First-principles data

the aqueous cleavage of the Si-Si bond of SiH(SiH3)F-SiH3 (a cluster model of silicon) by water (helped by NH3) (3 further explicit waters, etchant at 1 mol/L, associative path) was studied in LC-ωPBE-D3(BJ)/SMD//B3LYP-D4 (remark: this method missed its lab check), where its Gibbs free energy barrier at 25 °C (largest rise from the reactants or any preceding minimum) equals 61.9 kJ/mol and its common logarithm of the transition-state theory (TST) rate per bond per second in 1 molar etchant at 25 °C equals 1.9.
Within PBE0-D3(BJ)/SMD//B3LYP-D4, the oxidation of the Ge–Si bond in the SiGe cluster model GeH(OH)2-SiH3 by H2SO5 in aqueous solution (3 additional explicit water molecules, 1 M preassociated etchant, stepwise oxidation) (remark: this method missed its lab check; ωB97M-V's barriers for Ge and SiGe are far above those from measured etch rates) is found to have a Gibbs free energy barrier at 25 °C (largest rise from the reactants or any preceding minimum) of 77.5 kJ/mol and a log10 k (Eyring, per bond, k in s⁻¹, 25 °C, 1 M preassociated etchant) of -0.8.
Within PBE0-D3(BJ)/SMD//B3LYP-D4, the breaking of the Si-N bond in a cluster model of SiCN, Si(CH3)3-NHSiH3, on reaction with H2PO4⁻ in the aqueous phase (3 extra explicit H2O, [etchant] = 1 M, direct route, no adduct) (remark: this method missed its lab check; ωB97M-V's Si-N barriers are far below those from measured etch rates) is found to have a Gibbs free energy barrier at 25 °C (largest rise from the reactants or any preceding minimum) of 88.2 kJ/mol and a common logarithm of the transition-state theory (TST) rate per bond per second in 1 molar etchant at 25 °C of -2.7.
the aqueous cleavage of the Si-N bond of SiCl(OH)2-NHSiH3 (a cluster model of nitride with leftover Cl) by OH⁻ with N(CH3)4⁺ (with 3 extra water molecules treated explicitly, 1 mol L⁻¹ preassembled etchant, via an associative pathway) was studied in ωB97M-V/SMD//B3LYP-D4 (remark: this method missed its lab check; ωB97M-V's Si-N barriers are far below those from measured etch rates), where its Gibbs free energy barrier at 25 °C (largest rise from the reactants or any preceding minimum) equals 72.0 kJ/mol and its log10 k (Eyring, per bond, k in s⁻¹, 25 °C, 1 M preassociated etchant) equals 0.2.
the aqueous cleavage of the Si-H bond of Si-H on the dimer of a nine-atom cage cut from Si(100) and capped with H (a cluster model of silicon) by water (helped by NH3) (3 further explicit waters, etchant at 1 mol/L, associative path) was studied in ωB97M-V/C-PCM//B3LYP-D4 (remark: this method missed its lab check), where its Gibbs free energy barrier at 25 °C (largest rise from the reactants or any preceding minimum) equals 109.5 kJ/mol and its common logarithm of the transition-state theory (TST) rate per bond per second in 1 molar etchant at 25 °C equals -6.4.
the aqueous cleavage of the Si-O bond of SiF3-OGa(OH)2(H2O) (a cluster model of a silicate of Ga) by F⁻ (3 further explicit waters, etchant at 1 mol/L, an alternative to the lowest path found, associative path) was studied in ωB97M-V/C-PCM//B3LYP-D4 (remark: this method missed its lab check; the metal has fewer neighbors than in many solids, so may react far more easily than its film; the metal may hold too few waters; forms with a further bridge, which can be much lower, were left out), where its Gibbs free energy barrier at 25 °C (largest rise from the reactants or any preceding minimum) equals 43.0 kJ/mol.
aqueous In-O scission with HCl as the etching species (In(OH)F(H2O)-OIn(OH)2(H2O) cluster for In2O3) (3 more waters included explicitly, 1 mol dm⁻³ etchant with its components already associated, metal first takes up the new ligand) was studied in r2SCAN-D4/SMD//B3LYP-D4 (remark: this method missed its lab check; the metal has fewer neighbors than in many solids, so may react far more easily than its film; the metal may hold too few waters; ωB97M-V's barriers on metals are below measured ones; forms with a further bridge, which can be much lower, were left out), where its Gibbs free energy barrier at 25 °C (largest rise from the reactants or any preceding minimum) equals 34.9 kJ/mol and its log10 k (Eyring, per bond, k in s⁻¹, 25 °C, 1 M preassociated etchant) equals 6.7.
Si–O bond cleavage by HF in the low-k organosilicate cluster model Si(CH3)(OH)2-OSiH3 in aqueous solution (6 additional explicit waters, etchant concentration 1 mol/L, associative mechanism, alternative to the lowest-energy path located) was studied in ωB97M-V/C-PCM//B3LYP-D4 (remark: this method missed its lab check), where its Gibbs free energy barrier at 25 °C (largest rise from the reactants or any preceding minimum) equals 68.0 kJ/mol.